{"formula": "Cs2Rb2Au2HCl", "sg": "P2/m", "xc": "MS2", "remark": "doubtful: it includes the strain energy of another functional's geometry", "formation energy from the elements [eV per atom]": -0.58}